* monoclinic HfO2 (P21/c), C on O's site next to Ta on Hf's site, charge +2, at a 3-fold site of O, C1 symmetry: RPBE at r²SCAN's lattice bond length r(C–O) in the defect centre 1.449 Å